When orthorhombic GaIn4Sb5 [Imm2, No. 44] is calculated with PET-OMAD-S (machine-learned potential), the ΔHf is -0.08 eV per atom.

When tetragonal ZnMgF4 [I4_1md, No. 109] is calculated with PET-MAD-S 1.6+D3(BJ) (machine-learned potential), the ΔHf is -3.25 eV per atom.

When a sheet of monoclinic ZrHf2S5Te [Cm, No. 8] (1-layer-thick film) is calculated with PBE+D3(BJ), the ΔHf is -1.45 eV per atom.

When rhombohedral sodium bismuth sulfide [R-3m, No. 166] is calculated with PBEsol, the ΔHf is -0.77 eV per atom.